Computed values

## IrIn2BiO8 (Cmmm), (010) surface, 3.5 Å film
DFT-HSE06 results
remark: not the ground state
total magnetic moment per atom: 0.17 μB per atom

## CrWN2 (R3m)
DFT-PBEsol results
remark: not the ground state
total magnetic moment per atom: 0.35 μB per atom

## MgMnTe2 (P-4m2)
DFT-r2SCAN results
remark: not the ground state
total magnetic moment per atom: 1.25 μB per atom

## Rb2NiCl5 (I4mm), (100) surface, 14.1 Å film
DFT-r2SCAN results
total magnetic moment per atom: 0.12 μB per atom

## Sc2Mn2CSi2 (I4/mmm), (100) surface, 5.7 Å film
DFT-PBEsol results
total magnetic moment per atom: 0.33 μB per atom

## Fe4Co3Pd (I4/mmm), (100) face, 9.6 Å film
DFT-HSE06 results
total magnetic moment per atom: 2.33 μB per atom

## LaCeNi2Bi2 (P-4m2)
DFT-HSE06 results
total magnetic moment per atom: 0.17 μB per atom

## iron (P6/mmm)
DFT-PBEsol results
total magnetic moment per atom: 0.00 μB per atom
expt.: Fe (bcc, Im-3m): saturation moment per atom = 2.2 μB

## Ru3Co2Ni2 (Cm)
DFT-r2SCAN results
total magnetic moment per atom: 0.65 μB per atom

## RbSmSe2 (R-3m)
DFT-r2SCAN results
total magnetic moment per atom: 1.25 μB per atom

## corundum-type vanadium(III) oxide (R-3c), (11-20) face, 7.2 Å film
DFT-HSE06 results
total magnetic moment per atom: 0.80 μB per atom

## Ni4Zn (I4/m), (110) surface, 7.8 Å film
vdW-DF2 results
total magnetic moment per atom: 0.32 μB per atom

## CaCrMoO6 (Cm)
DFT-HSE06 results
total magnetic moment per atom: 0.22 μB per atom

## YIr2O6 (P-31m), (11-20) face, 5.2 Å film
DFT (LDA) results
remark: not the ground state
total magnetic moment per atom: 0.00 μB per atom

## Ti3Ru (Fm-3m), (110) surface, 11.0 Å film
DFT-PBEsol results
total magnetic moment per atom: 0.23 μB per atom

## K3ReH6 (Fm-3m)
DFT-r2SCAN results
total magnetic moment per atom: 0.20 μB per atom

## UCuPO (P4/nmm), (100) face, 7.4 Å film
rVV10 results
total magnetic moment per atom: 0.51 μB per atom

## Fe4Pt5 (I4/mmm), (110) face, 17.0 Å film
DFT-PBEsol results
total magnetic moment per atom: 1.48 μB per atom

## gadolinium cuprate (I4/mmm)
PBEsol+SOC results
total magnetic moment per atom: 1.99 μB per atom

## scheelite-type UGeO4, (001) face, 8.2 Å film
DFT-PBEsol results
total magnetic moment per atom: 0.33 μB per atom

## KMnF6 (R-3m)
DFT-r2SCAN results
total magnetic moment per atom: 0.25 μB per atom

## NiC2N2Se2 (C2/m)
BEEF-vdW results
total magnetic moment per atom: 0.29 μB per atom

## SbVS4 (C2/m), 2D sheet, 2 layers
r2SCAN+rVV10 results
total magnetic moment per atom: 0.30 μB per atom

## Ca2Cr3O8 (C2/m)
DFT-HSE06 results
total magnetic moment per atom: 0.46 μB per atom

## nickel(II) chloride (P6_3mc), 2D sheet, 3 layers
HISS results
total magnetic moment per atom: 0.67 μB per atom

## ScMn2Al4 (I4/mmm)
rVV10 results
total magnetic moment per atom: 0.45 μB per atom

## VRuCoGa (F-43m), (110) surface, 6.2 Å film
DFT-r2SCAN results
remark: doubtful
total magnetic moment per atom: 0.14 μB per atom

## ScFeSi (P-62m)
DFT (LDA) results
total magnetic moment per atom: 0.00 μB per atom

## Co3NiCu2 (P-6m2)
DFT-HSE06 results
total magnetic moment per atom: 1.05 μB per atom

## iron diboride (P6_3/mmc), (10-10) face, 4.8 Å film
DFT-r2SCAN results
total magnetic moment per atom: 0.24 μB per atom

## CoFe2Se4 (C2/m)
DFT-PBEsol results
total magnetic moment per atom: 0.36 μB per atom

## FePt4 (I4/m), (100) face, 6.1 Å film
PBEsol+SOC results
total magnetic moment per atom: 0.82 μB per atom